First-principles data

Calculations on a surface Hf atom (bonded to 6 O, and to F of the adsorbate; 1.6 Å below the adsorbate-free surface's top heavy atom) beside reacted WF6 (split into F5H2NW (with NH2 from the slab, on Hf and O) and F (on Hf)) on HfO2(001) (monoclinic, aminated, 3.8 bridging NH2 + 3.8 bridging OH per nm²) (adsorbate coverage of 0.95 per nm²) with HSE06 ΔSCF on r2SCAN+rVV10 geometries (remark: its lab check passed, but had no case like this; the surface is metastable, as it has a lower form; its calibration, in a metal, may not carry over; other products may be lower; less sure for a transition metal in a compound) yield a Hf 4f7/2 BE (vs. E_vac of the adsorbate-free surface, one-point calibration to experiment) of 21.24 eV.